Computed values

At the r²SCAN level, tetragonal CMnTiV(001) (I4mm) shows a surface energy of 2.1 J m⁻².
According to r²SCAN, triclinic P₂Se₁₂Sr₄Y₂ (P1̄) has a mass per unit volume of 4.10 g/cm3, an energy relative to competing phases of 108 meV per atom and an atomisation energy per atom of 4.12 eV per atom.